Relaxed structures from a DFT study of Ga on Si's site near the interface of Si3N4 on the polar faces of Al0.25Ga0.75N

They can include metastable forms and reference structures, such as a clean host or a free molecule. Learned potentials proposed many of the starting structures, and made any amorphous part.

A periodic cell (Al20Ga56H21N146Si49, charge +1), relaxed in HSE06:
292
Lattice="11.4786 0 0 -0.4415 11.4701 0 -0.3003 -0.2072 23.7841" pbc="T T T"
H 7.26 10.327 0.052
N 10.217 1.188 0.5
N 0.063 6.613 0.525
N 9.188 4.394 0.688
N 7.015 1.961 0.785
N 3.871 2.693 0.821
N 0.773 3.507 0.847
N 6.086 5.004 0.75
N 2.14 8.895 0.848
N 10.578 9.671 0.833
N 4.314 11.101 0.795
N 3.116 5.794 0.941
N 8.316 7.36 0.916
N 5.256 8.033 0.933
N 1.651 0.409 0.958
N 7.487 10.414 1.03
Ga 8.763 2.488 1.265
Ga 10.154 7.845 1.332
Al 9.268 10.955 1.339
Al 0.421 1.667 1.379
Ga 5.717 3.172 1.413
Ga 10.971 4.862 1.401
Ga 7.841 5.564 1.436
Ga 1.804 7.038 1.38
Al 0.849 10.183 1.433
Ga 6.572 0.274 1.473
Ga 3.362 0.894 1.472
Ga 2.601 4.086 1.457
Al 4.77 6.258 1.462
Ga 3.914 9.324 1.507
Ga 7.006 8.62 1.56
N 9.237 10.933 3.249
N 0.367 1.75 3.284
N 8.799 2.51 3.26
N 10.974 4.841 3.309
N 10.112 7.835 3.29
N 0.87 10.074 3.335
N 6.536 0.206 3.397
N 3.499 0.955 3.4
N 5.674 3.315 3.358
N 2.588 4.05 3.399
N 7.83 5.542 3.358
N 4.832 6.323 3.375
N 1.744 7.108 3.368
N 3.905 9.323 3.423
N 6.957 8.609 3.462
Ga 1.69 0.441 3.938
Al 3.048 5.825 3.929
Ga 10.555 9.64 3.939
Ga 10.106 1.238 3.955
Ga 7.009 2.014 3.954
Ga 3.913 2.756 4.001
Ga 0.813 3.517 3.97
Ga 9.21 4.285 3.953
Al 6.096 5.053 3.979
Ga -0.026 6.604 3.994
Ga 8.34 7.335 3.98
Al 5.223 8.076 4.02
Al 2.145 8.851 4.002
Ga 7.465 10.428 3.987
Ga 4.35 11.142 4.052
N 2.999 5.845 5.849
N 1.695 0.463 5.902
N 10.098 1.23 5.902
N 6.99 1.962 5.913
N 3.897 2.753 5.935
N 0.776 3.546 5.92
N 9.252 4.301 5.899
N 6.108 5.044 5.86
N -0.031 6.561 5.939
N 8.337 7.361 5.912
N 5.192 8.133 5.895
N 2.165 8.855 5.899
N 10.537 9.653 5.886
N 7.425 10.458 5.93
N 4.369 11.133 5.993
Al 6.549 0.216 6.541
Ga 8.764 2.503 6.523
Ga 5.67 3.263 6.541
Ga 2.568 4.054 6.524
Al 10.982 4.805 6.523
Ga 7.875 5.561 6.498
Ga 4.774 6.324 6.514
Al 1.72 7.098 6.49
Ga 10.113 7.876 6.536
Ga 6.978 8.645 6.506
Al 3.893 9.368 6.528
Ga 3.453 0.968 6.573
Ga 0.385 1.74 6.565
Ga 0.831 10.148 6.556
Ga 9.213 10.919 6.551
N 6.531 0.224 8.441
N 10.982 4.799 8.416
N 7.822 5.563 8.429
N 1.716 7.107 8.375
N 6.942 8.636 8.446
N 3.914 9.341 8.415
N 3.418 1.009 8.531
N 0.41 1.706 8.533
N 8.751 2.509 8.462
N 5.626 3.291 8.493
N 2.602 4.015 8.479
N 4.821 6.326 8.47
N 10.098 7.92 8.474
N 0.839 10.201 8.525
N 9.207 10.922 8.499
Ga 9.19 4.321 9.029
Al 6.102 5.043 9.042
Ga -0.048 6.612 9.023
Ga 8.307 7.369 9.015
Al 5.218 8.104 9.02
Ga 10.08 1.242 9.114
Ga 6.973 2.004 9.1
Al 3.89 2.769 9.098
Ga 0.831 3.525 9.124
Ga 3.011 5.826 9.073
Ga 2.146 8.866 9.108
Ga 7.421 10.417 9.085
Ga 4.307 11.143 9.068
Al 1.712 0.463 9.173
Ga 10.553 9.701 9.193
N 6.117 5.017 10.931
N -0.035 6.656 10.945
N 8.328 7.398 10.923
N 5.201 8.113 10.904
N 3.888 2.783 10.997
N 9.176 4.33 10.951
N 2.947 5.86 11.013
N 7.42 10.426 11.046
N 4.257 11.065 11.012
N 1.683 0.469 11.104
N 10.053 1.306 11.058
N 7.02 1.989 11.073
N 0.796 3.51 11.116
N 2.162 8.822 11.074
N 10.545 9.77 11.212
Ga 10.948 4.881 11.517
Ga 4.768 6.3 11.508
Ga 6.459 0.171 11.611
Al 0.338 1.724 11.645
Al 8.77 2.595 11.574
Ga 5.656 3.252 11.617
Ga 7.843 5.64 11.579
Ga 10.081 7.915 11.602
Ga 6.972 8.615 11.56
Al 3.909 9.281 11.592
Ga 3.475 0.988 11.692
Ga 2.575 4.078 11.744
Al 1.653 7.085 11.665
Ga 9.115 11.037 11.755
Ga 0.928 10.129 11.866
H 0.216 1.527 13.223
H 3.796 1.176 13.29
N 6.072 -0.001 13.447
N 8.918 2.97 13.378
N 10.766 5.22 13.442
N 4.986 6.157 13.395
N 8.047 5.8 13.497
N 1.366 7.168 13.536
N 9.964 7.837 13.497
N 6.957 8.328 13.455
N 4.021 8.717 13.542
N 2.891 4.329 13.617
N 5.53 3.188 13.718
N 8.974 0.016 13.83
N 1.547 9.843 13.822
H 6.495 3.449 13.943
H -0.052 4.553 13.863
Si 9.122 4.593 13.921
H 4.222 9.654 13.926
Si 8.366 7.445 14.012
Si 5.458 7.657 14.011
Si 4.486 4.728 14.138
Si -0.242 6.857 14.1
H 0.416 2.67 14.268
Si 2.356 8.352 14.306
Si 5.553 1.369 14.405
H 9.282 11.003 14.372
Si 8.804 1.742 14.547
Si 6.915 11.211 14.546
N 0.523 3.399 14.984
N 7.216 1.431 15.132
Si 2.133 3.942 15.088
Si 0.863 10.611 15.113
N 1.491 0.82 15.368
N 10.638 10.673 15.537
N 9.182 4.342 15.588
N 3.343 2.79 15.658
N 5.647 7.707 15.715
N 8.431 7.897 15.721
N 4.611 0.541 15.756
N 10.059 1.848 15.753
N 4.597 4.97 15.85
N -0.41 6.802 15.852
N 6.564 10.269 15.928
Si 10.582 3.462 15.998
N 2.778 8.014 16.003
Si -0.133 0.83 16.117
Si 2.995 1.225 16.086
H 9.038 5.136 16.194
N 1.896 5.239 16.265
Si 6.984 8.609 16.318
H 6.603 2.354 16.614
Si 4.557 3.473 16.67
Si 9.794 7.618 16.733
Si 4.356 7.948 16.745
N 1.237 10.015 16.745
Si 5.126 10.93 16.815
Si 3.389 5.44 17.035
Si 0.444 5.745 16.991
Si -0.405 10.226 17.154
N 5.934 2.755 17.296
Si 2.454 9.128 17.416
N 4.159 9.591 17.363
N 11.054 4.176 17.453
N 2.588 1.329 17.745
H 6.856 5.971 17.665
N 10.262 8.942 17.794
N -0.144 0.356 17.86
N 9.452 6.439 17.919
N 3.579 4.001 18.018
N 4.048 6.706 17.961
N 6.963 8.641 18.011
H 1.853 0.705 18.052
N 6.343 0.247 18.209
N 0.613 6.734 18.415
Si 7.993 5.994 18.598
Si 5.986 1.818 18.719
Si 2.813 2.68 18.728
Ga 7.272 10.479 18.729
Si 10.092 3.864 18.895
N 9.671 2.197 19.062
N 8.446 4.474 19.227
Si 10.603 6.481 19.226
N 2.088 8.786 19.156
Si 10.4 0.663 19.318
H 8.772 2.216 19.538
Si 6.535 8.04 19.548
Si 10.108 9.299 19.501
N 9.031 10.684 19.481
N 4.266 2.033 19.636
Si 4.264 6.188 19.655
Si 1.604 7.228 19.765
N 1.594 3 19.91
N 11.029 4.928 19.906
N 5.435 4.864 20.013
N 6.599 2.597 20.139
N 2.574 5.82 20.106
N 7.539 6.777 20.1
N 4.94 7.716 20.227
N 9.934 7.75 20.169
Si 7.164 4.245 20.313
N 6.588 9.603 20.297
Si 1.744 10.053 20.316
N 3.871 10.507 20.305
N 2.192 0.341 20.355
N 0.022 9.888 20.406
Si 1.217 4.631 20.471
Si 3.836 0.65 20.602
Si 5.035 3.291 20.588
Si 1.183 1.577 20.948
Si 4.938 9.308 20.907
H -0.331 10.673 20.963
N 11.054 0.923 21.054
Si 8.748 7.313 21.318
H 0.198 8.192 21.35
N 0.737 7.328 21.395
N 3.13 9.833 21.566
Si 7.35 10.003 21.802
N 8.411 0.205 22.082
N 7.356 4.37 22.058
N 4.181 0.931 22.248
N 4.528 3.559 22.195
N 0.826 4.785 22.181
N 9.597 5.972 22.195
N 8.274 8.659 22.214
Si 9.856 1.216 22.422
N 1.714 2.249 22.442
N 10.128 3.005 22.402
H 5.376 6.091 22.371
N 5.562 9.991 22.419
H 7.642 0.706 22.541
Si -0.123 6.198 22.489
Si 8.985 4.38 22.709
Si 5.752 4.731 22.789
Si 3.45 2.366 22.901
Si 0.398 3.321 22.912
Si 4.138 10.843 22.865
H 1.879 8.659 23.613
H 10.224 9.446 23.596
H 7.967 7.34 23.693
H 5.001 7.881 23.701

A periodic cell (Al20Ga55H21N146Si50), relaxed in r2SCAN:
292
Lattice="11.4786 0 0 -0.4415 11.4701 0 -0.3003 -0.2072 23.7841" pbc="T T T"
N 10.193 1.219 0.487
N 0.056 6.604 0.537
N 9.177 4.404 0.694
N 6.067 4.999 0.747
N 6.986 1.961 0.755
N 3.85 2.68 0.811
N 10.55 9.68 0.819
N 7.436 10.413 0.847
N 4.178 11.097 0.827
N 0.761 3.515 0.858
N 3.094 5.786 0.945
N 8.29 7.366 0.876
N 5.21 8.036 0.939
N 2.092 8.882 0.904
N 1.594 0.433 1.038
Ga 6.455 0.232 1.307
Ga 8.718 2.489 1.251
Ga 10.139 7.853 1.305
Al 9.21 10.954 1.269
Al 0.381 1.691 1.403
Ga 5.683 3.156 1.395
Ga 2.599 4.074 1.448
Ga 10.963 4.867 1.409
Ga 7.815 5.567 1.43
Al 4.75 6.274 1.435
Ga 1.799 7.05 1.377
Al 0.826 10.184 1.43
Ga 3.322 0.895 1.499
Ga 6.952 8.65 1.486
Ga 3.865 9.328 1.534
N 8.765 2.517 3.249
N 9.191 10.939 3.196
N 6.501 0.196 3.307
N 0.323 1.771 3.307
N 5.647 3.314 3.349
N 10.95 4.846 3.318
N 10.085 7.837 3.269
N 3.463 0.967 3.434
N 2.567 4.051 3.403
N 7.807 5.547 3.351
N 4.812 6.322 3.368
N 1.722 7.104 3.384
N 6.938 8.617 3.411
N 0.83 10.077 3.352
N 3.875 9.319 3.463
Ga 1.652 0.446 3.925
Ga 10.064 1.236 3.937
Ga 6.972 1.99 3.903
Ga 9.184 4.287 3.942
Al 3.03 5.827 3.919
Ga 8.313 7.35 3.95
Ga 10.515 9.651 3.912
Ga 7.422 10.438 3.934
Ga 3.889 2.759 4.002
Ga 0.793 3.526 3.975
Al 6.071 5.053 3.962
Ga -0.048 6.613 3.985
Al 5.205 8.078 3.996
Al 2.113 8.855 4.001
Ga 4.331 11.145 4.024
N 1.671 0.465 5.905
N 10.074 1.229 5.893
N 6.969 1.955 5.886
N 3.881 2.759 5.944
N 0.76 3.552 5.931
N 9.235 4.304 5.895
N 6.094 5.043 5.851
N 2.984 5.848 5.851
N -0.051 6.565 5.941
N 8.319 7.365 5.893
N 5.182 8.131 5.884
N 2.142 8.857 5.907
N 10.509 9.656 5.873
N 7.401 10.461 5.899
N 4.356 11.136 5.986
Al 6.531 0.215 6.521
Ga 8.739 2.502 6.5
Ga 5.66 3.261 6.524
Ga 2.555 4.059 6.523
Al 10.964 4.81 6.517
Ga 7.859 5.566 6.483
Ga 4.762 6.325 6.505
Al 1.703 7.101 6.485
Ga 10.092 7.88 6.52
Ga 6.963 8.649 6.487
Al 3.878 9.37 6.508
Ga 0.808 10.149 6.543
Ga 9.187 10.918 6.531
Ga 3.436 0.966 6.555
Ga 0.364 1.742 6.554
N 6.524 0.222 8.431
N 8.741 2.511 8.449
N 10.973 4.802 8.416
N 7.813 5.567 8.423
N 1.707 7.107 8.379
N 6.933 8.636 8.437
N 3.907 9.339 8.407
N 3.408 1.009 8.528
N 0.401 1.708 8.533
N 5.621 3.292 8.488
N 2.595 4.017 8.486
N 4.815 6.328 8.47
N 10.088 7.921 8.468
N 0.828 10.202 8.527
N 9.197 10.922 8.489
Ga 9.18 4.323 9.018
Al 6.095 5.045 9.035
Ga -0.057 6.616 9.02
Ga 8.299 7.371 9.009
Al 5.21 8.106 9.016
Ga 10.07 1.244 9.101
Ga 6.966 2.003 9.085
Al 3.886 2.766 9.087
Ga 0.822 3.527 9.12
Ga 3.006 5.829 9.073
Ga 2.139 8.869 9.105
Ga 7.415 10.415 9.073
Ga 4.297 11.142 9.053
Al 1.705 0.463 9.167
Ga 10.543 9.701 9.184
N 9.173 4.33 10.944
N 6.116 5.022 10.93
N -0.035 6.661 10.947
N 8.327 7.397 10.925
N 5.201 8.117 10.907
N 3.891 2.78 10.992
N 2.951 5.862 11.019
N 7.422 10.421 11.037
N 4.254 11.064 11.005
N 1.687 0.47 11.113
N 10.054 1.306 11.051
N 7.024 1.987 11.063
N 0.798 3.509 11.122
N 2.166 8.824 11.082
N 10.547 9.768 11.214
Ga 10.948 4.883 11.51
Ga 4.771 6.304 11.522
Ga 6.461 0.168 11.588
Al 0.336 1.722 11.648
Al 8.771 2.594 11.566
Ga 5.662 3.252 11.611
Ga 7.843 5.638 11.58
Ga 10.079 7.916 11.607
Ga 6.972 8.614 11.565
Al 3.913 9.284 11.607
Ga 3.483 0.99 11.681
Ga 2.583 4.078 11.745
Al 1.657 7.087 11.666
Ga 9.117 11.035 11.747
Ga 0.93 10.127 11.877
H 0.207 1.519 13.224
H 3.874 1.185 13.295
N 6.077 -0.037 13.422
N 8.927 2.965 13.372
N 10.771 5.218 13.437
N 4.998 6.165 13.414
N 8.05 5.795 13.504
N 1.379 7.159 13.538
N 9.97 7.836 13.51
N 6.969 8.33 13.467
N 2.93 4.307 13.613
N 4.034 8.715 13.567
N 5.558 3.184 13.694
N 8.992 -0.001 13.809
H -0.038 4.547 13.85
N 1.557 9.833 13.844
H 6.529 3.426 13.923
Si 9.129 4.586 13.925
Si 8.37 7.44 14.024
Si 5.474 7.66 14.044
H 4.225 9.655 13.952
Si 4.528 4.714 14.141
Si -0.227 6.85 14.099
H 0.428 2.654 14.247
Si 2.362 8.339 14.335
H 9.297 10.978 14.349
Si 5.533 1.338 14.371
Si 8.81 1.73 14.535
Si 6.927 11.195 14.51
N 0.542 3.389 14.962
N 7.218 1.411 15.097
Si 2.163 3.905 15.074
Si 0.875 10.588 15.146
N 1.483 0.8 15.379
N 3.372 2.747 15.647
N 9.202 4.331 15.591
N 10.647 10.634 15.557
N 10.067 1.834 15.74
N 8.433 7.881 15.749
N 4.629 0.496 15.762
N 5.671 7.704 15.761
N 4.666 4.916 15.857
N -0.376 6.789 15.852
N 6.575 10.252 15.885
Si 10.606 3.446 15.991
N 2.757 8.007 16.026
Si -0.151 0.798 16.135
Si 2.997 1.193 16.095
H 9.059 5.116 16.212
N 1.956 5.208 16.242
Si 7.005 8.634 16.338
H 6.634 2.271 16.63
Si 4.597 3.413 16.678
Si 9.813 7.583 16.73
Si 4.325 7.931 16.74
N 1.254 10.011 16.803
Si 5.158 10.885 16.794
Si 3.445 5.394 17.041
Si 0.521 5.73 16.976
Si -0.395 10.204 17.18
N 5.951 2.642 17.313
N 4.184 9.572 17.348
N 11.091 4.144 17.447
Si 2.467 9.151 17.551
N 2.594 1.332 17.733
H 6.877 6.086 17.742
N 10.225 8.936 17.785
N 11.233 0.304 17.883
N 9.479 6.395 17.901
N 3.62 3.962 18.009
N 4.071 6.683 17.954
N 7.004 8.835 18.079
N 6.576 0.186 18.192
H 2.137 0.573 18.218
N 0.694 6.71 18.397
Si 8.034 6.005 18.654
Si 6.016 1.742 18.768
Si 2.874 2.645 18.752
Si 7.145 10.407 18.834
Si 10.124 3.834 18.9
N 9.644 2.179 19.058
Si 10.691 6.398 19.173
N 8.472 4.479 19.259
N 2.077 8.816 19.279
Si 10.403 0.67 19.363
Si 10.156 9.201 19.487
N 4.322 1.991 19.625
H 8.754 2.217 19.554
Si 6.56 8.08 19.638
N 8.874 10.627 19.593
Si 4.321 6.215 19.668
Si 1.647 7.24 19.825
N 1.67 2.999 19.931
N -0.392 4.878 19.9
N 5.482 4.842 20.009
N 4.131 10.618 19.985
N 2.632 5.825 20.129
N 7.618 6.862 20.13
N 10.053 7.65 20.098
N 6.648 2.55 20.158
N 4.985 7.774 20.18
N 2.204 0.337 20.253
Si 7.188 4.187 20.331
N 6.672 9.718 20.374
N -0.078 9.925 20.371
Si 1.292 4.615 20.491
Si 3.899 0.505 20.558
Si 5.052 3.251 20.589
Si 1.682 10.062 20.603
Si 1.245 1.544 20.939
Si 4.901 9.462 20.889
N 11.066 0.952 21.04
H -0.449 10.648 20.989
Si 8.906 7.314 21.293
Si 8.095 10.185 21.302
N 0.76 7.294 21.422
H 0.297 8.202 21.453
N 8.539 0.321 21.963
N 8.665 8.817 22.04
N 7.37 4.37 22.065
N 4.114 0.829 22.236
N 4.538 3.506 22.189
N 0.876 4.784 22.191
N 9.633 5.974 22.202
N 2.21 9.868 22.179
Si 9.912 1.315 22.433
N 10.16 3.062 22.398
H 5.359 6.062 22.358
H 7.706 0.562 22.507
N 1.693 2.217 22.455
Si -0.071 6.192 22.516
N 4.983 9.652 22.524
Si 8.992 4.398 22.721
Si 5.736 4.706 22.788
Si 3.616 10.6 22.849
Si 3.457 2.267 22.881
Si 0.436 3.328 22.921
H 7.934 7.245 23.647
H 1.868 8.808 23.646
H 10.236 9.436 23.576
H 6.913 10.061 23.64
H 4.895 8.07 23.712
